1. GaN, Mg_Ga–Mg_Ga, lowest formation energy configuration for each q: DD-r2SCAN (remark: the pair may not be bound; not checked against measurements) P_min (q = -2, E_F at VBM), lowest principal value of the elastic dipole tensor P_ij (P > 0 for expansion) 7.7 eV, second-largest principal value of the elastic dipole tensor P_ij at q = -2 with the Fermi level at the valence band edge (positive sign for expansion) 7.9 eV, largest principal elastic dipole component, q = -2, Fermi level referenced to and set at the VBM (positive sign for lattice dilation) 10.5 eV
2. β-Ga2O3, Ca_Ga–Ti_Ga, lowest formation energy configuration for each q: HSEsol (remark: the supercell may bias an open shell's anisotropy; not checked against measurements) P_min (q = +1, E_F at VBM), lowest principal value of the elastic dipole tensor P_ij (P > 0 for expansion) 8.4 eV, second-largest principal value of the elastic dipole tensor P_ij at q = +1 with the Fermi level at the valence band edge (positive sign for expansion) 13.9 eV, largest principal elastic dipole component, q = +1, Fermi level referenced to and set at the VBM (positive sign for lattice dilation) 17.7 eV
3. 4H-SiC (space group P63mc), C on Si's site next to a vacancy of Si, in its lowest form at each charge: DFT (r2SCAN) (remark: the spin is unsure; not checked against measurements) P_min (q = -1, E_F at VBM), lowest principal value of the elastic dipole tensor P_ij (P > 0 for expansion) -13.3 eV, second-largest principal value of the elastic dipole tensor P_ij at q = -1 with the Fermi level at the valence band edge (positive sign for expansion) -11.7 eV, largest principal elastic dipole component, q = -1, Fermi level referenced to and set at the VBM (positive sign for lattice dilation) -3.8 eV
4. alpha-quartz GeO2 (space group P3121), S on O's site, in its lowest form at each charge: hybrid DFT (HSE06) (remark: not checked against measurements) algebraically smallest eigenvalue of P_ij, the elastic dipole tensor, in the 0 charge state (positive if the crystal expands) 1.9 eV, intermediate eigenvalue of the elastic dipole tensor in charge state 0 (positive for lattice expansion) 2.9 eV, highest principal component of the elastic dipole tensor, P_max (charge state 0, positive for expansion of the host) 7.6 eV
5. m-ZrO2, F_O–Sc_Zr, lowest formation energy configuration for each q: DD-r2SCAN (remark: the supercell may bias an open shell's anisotropy; not checked against measurements) P_min (q = +1, E_F at VBM), lowest principal value of the elastic dipole tensor P_ij (P > 0 for expansion) -1.6 eV, second-largest principal value of the elastic dipole tensor P_ij at q = +1 with the Fermi level at the valence band edge (positive sign for expansion) 0.0 eV, largest principal elastic dipole component, q = +1, Fermi level referenced to and set at the VBM (positive sign for lattice dilation) 0.7 eV
6. Si2N2O (space group Cmc21), B_Si–N_O, lowest formation energy configuration for each q: DD-r2SCAN (remark: the supercell may bias an open shell's anisotropy; not checked against measurements) P_min (q = +1, E_F at VBM), lowest principal value of the elastic dipole tensor P_ij (P > 0 for expansion) -6.0 eV, second-largest principal value of the elastic dipole tensor P_ij at q = +1 with the Fermi level at the valence band edge (positive sign for expansion) -2.6 eV, largest principal elastic dipole component, q = +1, Fermi level referenced to and set at the VBM (positive sign for lattice dilation) 0.6 eV
7. Pt, Ge_Pt–v_Pt, in the lowest-lying minimum on its diffusion path: DFT (PBEsol) (remark: this method missed its lab check) algebraically smallest eigenvalue of P_ij, the elastic dipole tensor (positive if the crystal expands) -13.7 eV, P_2, elastic dipole tensor eigenvalue with P_1 ≤ P_2 ≤ P_3 (positive for expansion) -13.1 eV, maximum eigenvalue of the elastic dipole tensor P_ij (positive = expansive) -11.3 eV
8. HfZrO4 (space group Pc), Al on Zr's site next to W on Hf's site, an ordered alloy, in its lowest form at each charge: DD-r2SCAN (remark: not checked against measurements) P_min (q = +1, E_F at VBM), lowest principal value of the elastic dipole tensor P_ij (P > 0 for expansion) -21.8 eV, second-largest principal value of the elastic dipole tensor P_ij at q = +1 with the Fermi level at the valence band edge (positive sign for expansion) -13.8 eV, largest principal elastic dipole component, q = +1, Fermi level referenced to and set at the VBM (positive sign for lattice dilation) -0.3 eV
9. cassiterite (SnO2), Al_Sn–Ga_Sn, lowest formation energy configuration for each q: DFT (r2SCAN) (remark: the supercell may bias an open shell's anisotropy; not checked against measurements) P_min (q = -1, E_F at VBM), lowest principal value of the elastic dipole tensor P_ij (P > 0 for expansion) -21.4 eV, second-largest principal value of the elastic dipole tensor P_ij at q = -1 with the Fermi level at the valence band edge (positive sign for expansion) -16.3 eV, largest principal elastic dipole component, q = -1, Fermi level referenced to and set at the VBM (positive sign for lattice dilation) -10.7 eV
10. monoclinic HfO2 (space group P21/c), Ca on Hf's site next to F on O's site, in its lowest form at each charge: hybrid DFT (HSE06) (remark: not checked against measurements) P_min (q = -1, E_F at VBM), lowest principal value of the elastic dipole tensor P_ij (P > 0 for expansion) 6.5 eV, second-largest principal value of the elastic dipole tensor P_ij at q = -1 with the Fermi level at the valence band edge (positive sign for expansion) 8.2 eV, largest principal elastic dipole component, q = -1, Fermi level referenced to and set at the VBM (positive sign for lattice dilation) 14.8 eV
11. AlAs, v_Al–H_i, lowest formation energy configuration for each q: DFT (r2SCAN) (remark: not checked against measurements) P_min (q = -1, E_F at VBM), lowest principal value of the elastic dipole tensor P_ij (P > 0 for expansion) -4.5 eV, second-largest principal value of the elastic dipole tensor P_ij at q = -1 with the Fermi level at the valence band edge (positive sign for expansion) -0.9 eV, largest principal elastic dipole component, q = -1, Fermi level referenced to and set at the VBM (positive sign for lattice dilation) 0.8 eV
12. hexagonal La2O3 (space group P-3m1), Ta_i center, in the lowest-lying minimum on its diffusion path: hybrid DFT (HSE06) (remark: a rival form or path lies close; the supercell may bias an open shell's anisotropy; not checked against measurements) P_min (q = +2, E_F at VBM), lowest principal value of the elastic dipole tensor P_ij (P > 0 for expansion) 4.7 eV, second-largest principal value of the elastic dipole tensor P_ij at q = +2 with the Fermi level at the valence band edge (positive sign for expansion) 4.8 eV, largest principal elastic dipole component, q = +2, Fermi level referenced to and set at the VBM (positive sign for lattice dilation) 17.5 eV
13. InP, Ta_i center, in the lowest-lying minimum on its diffusion path: DFT (PBEsol) (remark: the same calculation in r2SCAN missed its lab check) P_min (q = +4, E_F at VBM), lowest principal value of the elastic dipole tensor P_ij (P > 0 for expansion) 13.1 eV, second-largest principal value of the elastic dipole tensor P_ij at q = +4 with the Fermi level at the valence band edge (positive sign for expansion) 13.1 eV, largest principal elastic dipole component, q = +4, Fermi level referenced to and set at the VBM (positive sign for lattice dilation) 15.5 eV
14. CdTe, v_Cd center, lowest formation energy configuration for each q: DD-r2SCAN (remark: not checked against measurements) algebraically smallest eigenvalue of P_ij, the elastic dipole tensor, in the 0 charge state (positive if the crystal expands) -5.1 eV, intermediate eigenvalue of the elastic dipole tensor in charge state 0 (positive for lattice expansion) -1.3 eV, highest principal component of the elastic dipole tensor, P_max (charge state 0, positive for expansion of the host) 0.4 eV
15. ZnO, S_O–S_O, lowest formation energy configuration for each q: DFT (r2SCAN) (remark: not checked against measurements) P_min (q = +2, E_F at VBM), lowest principal value of the elastic dipole tensor P_ij (P > 0 for expansion) 19.9 eV, second-largest principal value of the elastic dipole tensor P_ij at q = +2 with the Fermi level at the valence band edge (positive sign for expansion) 29.2 eV, largest principal elastic dipole component, q = +2, Fermi level referenced to and set at the VBM (positive sign for lattice dilation) 31.2 eV
16. sapphire (Al2O3), Mg_Al–N_O, lowest formation energy configuration for each q: DD-r2SCAN (remark: the supercell may bias an open shell's anisotropy; not checked against measurements) P_min (q = +1, E_F at VBM), lowest principal value of the elastic dipole tensor P_ij (P > 0 for expansion) 5.8 eV, second-largest principal value of the elastic dipole tensor P_ij at q = +1 with the Fermi level at the valence band edge (positive sign for expansion) 14.7 eV, largest principal elastic dipole component, q = +1, Fermi level referenced to and set at the VBM (positive sign for lattice dilation) 22.3 eV
17. zinc-blende GaAs (space group F-43m), Mg on Ga's site next to interstitial Li, in its lowest form at each charge: DD-r2SCAN algebraically smallest eigenvalue of P_ij, the elastic dipole tensor, in the 0 charge state (positive if the crystal expands) 5.9 eV, intermediate eigenvalue of the elastic dipole tensor in charge state 0 (positive for lattice expansion) 7.3 eV, highest principal component of the elastic dipole tensor, P_max (charge state 0, positive for expansion of the host) 7.3 eV
18. cubic Y2O3 (space group Ia-3), Al on Y's site next to Zr on Y's site, in its lowest form at each charge: DFT (r2SCAN) (remark: the supercell may bias an open shell's anisotropy; not checked against measurements) P_min (q = +2, E_F at VBM), lowest principal value of the elastic dipole tensor P_ij (P > 0 for expansion) -18.8 eV, second-largest principal value of the elastic dipole tensor P_ij at q = +2 with the Fermi level at the valence band edge (positive sign for expansion) -17.4 eV, largest principal elastic dipole component, q = +2, Fermi level referenced to and set at the VBM (positive sign for lattice dilation) -14.6 eV
19. bixbyite In2O3 (space group Ia-3), Al on In's site next to Mo on In's site, in its lowest form at each charge: DFT (r2SCAN) (remark: the supercell may bias an open shell's anisotropy; not checked against measurements) P_min (q = +2, E_F at VBM), lowest principal value of the elastic dipole tensor P_ij (P > 0 for expansion) -15.9 eV, second-largest principal value of the elastic dipole tensor P_ij at q = +2 with the Fermi level at the valence band edge (positive sign for expansion) -11.6 eV, largest principal elastic dipole component, q = +2, Fermi level referenced to and set at the VBM (positive sign for lattice dilation) -9.7 eV
20. zinc-blende GaSb (space group F-43m), vanadium (V, which isn't a vacancy) on Ga's site, in its lowest form at each charge: hybrid DFT (HSE06) (remark: not checked against measurements) P_min (q = -1, E_F at VBM), lowest principal value of the elastic dipole tensor P_ij (P > 0 for expansion) 0.5 eV, second-largest principal value of the elastic dipole tensor P_ij at q = -1 with the Fermi level at the valence band edge (positive sign for expansion) 0.5 eV, largest principal elastic dipole component, q = -1, Fermi level referenced to and set at the VBM (positive sign for lattice dilation) 4.4 eV
21. zircon (ZrSiO4), F_O–La_Zr, lowest formation energy configuration for each q: HSEsol (remark: not checked against measurements) algebraically smallest eigenvalue of P_ij, the elastic dipole tensor, in the 0 charge state (positive if the crystal expands) 22.3 eV, intermediate eigenvalue of the elastic dipole tensor in charge state 0 (positive for lattice expansion) 24.1 eV, highest principal component of the elastic dipole tensor, P_max (charge state 0, positive for expansion of the host) 27.3 eV
22. CaF2 (space group Fm-3m), Na on Ca's site next to interstitial F, in its lowest form at each charge: hybrid DFT (HSE06) (remark: not checked against measurements) algebraically smallest eigenvalue of P_ij, the elastic dipole tensor, in the 0 charge state (positive if the crystal expands) 6.2 eV, intermediate eigenvalue of the elastic dipole tensor in charge state 0 (positive for lattice expansion) 6.9 eV, highest principal component of the elastic dipole tensor, P_max (charge state 0, positive for expansion of the host) 7.7 eV
23. cubic BAs (space group F-43m), As_B–Be_B, lowest formation energy configuration for each q: hybrid DFT (HSE06) (remark: not checked against measurements) algebraically smallest eigenvalue of P_ij, the elastic dipole tensor, in the 0 charge state (positive if the crystal expands) 17.7 eV, intermediate eigenvalue of the elastic dipole tensor in charge state 0 (positive for lattice expansion) 21.8 eV, highest principal component of the elastic dipole tensor, P_max (charge state 0, positive for expansion of the host) 21.9 eV
24. alpha-quartz SiO2 (space group P3221), Zr on Si's site next to interstitial F, in its lowest form at each charge: hybrid DFT (HSE06) (remark: not checked against measurements) P_min (q = -1, E_F at VBM), lowest principal value of the elastic dipole tensor P_ij (P > 0 for expansion) 4.3 eV, second-largest principal value of the elastic dipole tensor P_ij at q = -1 with the Fermi level at the valence band edge (positive sign for expansion) 7.4 eV, largest principal elastic dipole component, q = -1, Fermi level referenced to and set at the VBM (positive sign for lattice dilation) 17.3 eV
25. GaP, vanadium dopant on a Ga site, lowest formation energy configuration for each q: hybrid DFT (HSE06) (remark: not checked against measurements) P_min (q = -1, E_F at VBM), lowest principal value of the elastic dipole tensor P_ij (P > 0 for expansion) 0.8 eV, second-largest principal value of the elastic dipole tensor P_ij at q = -1 with the Fermi level at the valence band edge (positive sign for expansion) 0.8 eV, largest principal elastic dipole component, q = -1, Fermi level referenced to and set at the VBM (positive sign for lattice dilation) 4.4 eV
26. wurtzite AlN (space group P63mc), C on N's site next to Hf on Al's site, in its lowest form at each charge: DFT (r2SCAN) (remark: not checked against measurements) P_min (q = +1, E_F at VBM), lowest principal value of the elastic dipole tensor P_ij (P > 0 for expansion) 12.8 eV, second-largest principal value of the elastic dipole tensor P_ij at q = +1 with the Fermi level at the valence band edge (positive sign for expansion) 15.1 eV, largest principal elastic dipole component, q = +1, Fermi level referenced to and set at the VBM (positive sign for lattice dilation) 15.1 eV
27. zinc-blende ZnSe (space group F-43m), vacancy of Zn, in its lowest form at each charge: DD-r2SCAN (remark: not checked against measurements) P_min (q = -1, E_F at VBM), lowest principal value of the elastic dipole tensor P_ij (P > 0 for expansion) -7.1 eV, second-largest principal value of the elastic dipole tensor P_ij at q = -1 with the Fermi level at the valence band edge (positive sign for expansion) -2.9 eV, largest principal elastic dipole component, q = -1, Fermi level referenced to and set at the VBM (positive sign for lattice dilation) -2.9 eV
28. Si, Au_Si–Li_i, lowest formation energy configuration for each q: DD-r2SCAN (remark: the spin is unsure) P_min (q = +1, E_F at VBM), lowest principal value of the elastic dipole tensor P_ij (P > 0 for expansion) 5.7 eV, second-largest principal value of the elastic dipole tensor P_ij at q = +1 with the Fermi level at the valence band edge (positive sign for expansion) 5.7 eV, largest principal elastic dipole component, q = +1, Fermi level referenced to and set at the VBM (positive sign for lattice dilation) 6.3 eV
29. diamond (C), Mg_C–H_i, lowest formation energy configuration for each q: DFT (r2SCAN) algebraically smallest eigenvalue of P_ij, the elastic dipole tensor, in the 0 charge state (positive if the crystal expands) 26.0 eV, intermediate eigenvalue of the elastic dipole tensor in charge state 0 (positive for lattice expansion) 39.9 eV, highest principal component of the elastic dipole tensor, P_max (charge state 0, positive for expansion of the host) 43.7 eV
30. ZnTe, Al_Zn–Al_Zn, lowest formation energy configuration for each q: DD-r2SCAN (remark: the pair may not be bound; not checked against measurements) P_min (q = +2, E_F at VBM), lowest principal value of the elastic dipole tensor P_ij (P > 0 for expansion) 4.7 eV, second-largest principal value of the elastic dipole tensor P_ij at q = +2 with the Fermi level at the valence band edge (positive sign for expansion) 4.9 eV, largest principal elastic dipole component, q = +2, Fermi level referenced to and set at the VBM (positive sign for lattice dilation) 4.9 eV
31. hafnon (HfSiO4), Al_Si–Ti_Hf, lowest formation energy configuration for each q: HSEsol (remark: the supercell may bias an open shell's anisotropy; not checked against measurements) algebraically smallest eigenvalue of P_ij, the elastic dipole tensor, in the 0 charge state (positive if the crystal expands) -7.4 eV, intermediate eigenvalue of the elastic dipole tensor in charge state 0 (positive for lattice expansion) -1.6 eV, highest principal component of the elastic dipole tensor, P_max (charge state 0, positive for expansion of the host) 3.8 eV
32. diamond-cubic Ge (space group Fd-3m), B on Ge's site next to S on Ge's site, in its lowest form at each charge: DFT (r2SCAN) P_min (q = +1, E_F at VBM), lowest principal value of the elastic dipole tensor P_ij (P > 0 for expansion) -9.6 eV, second-largest principal value of the elastic dipole tensor P_ij at q = +1 with the Fermi level at the valence band edge (positive sign for expansion) -9.6 eV, largest principal elastic dipole component, q = +1, Fermi level referenced to and set at the VBM (positive sign for lattice dilation) 1.5 eV